Task: estimate the DFT (PBE) result for Ba2SrHfTi2O9 in Cmmm (+2% biaxial strain in (001), no Poisson relaxation).
Answer: calculated Eg^dir 2.120 eV

Q: What does DFT (LDA) give for LiAg7 in Fm-3m (remark: without LO-TO splitting)?
A: The highest-frequency Γ mode without LO–TO splitting is 296 cm-1.

Task: estimate the GFN1-xTB (tight binding) result for zinc-blende InAs in F-43m (-0.75% uniaxial strain along [111]).
Answer: energy difference ΔE with respect to the unstrained lattice 0.234 meV/atom and stress along the uniaxial loading direction (positive for tension) -0.364 GPa

Task: estimate the DFT (PBEsol) result for Ir4CoAl3 in P3m1.
Answer: formation energy per atom -0.39 eV atom⁻¹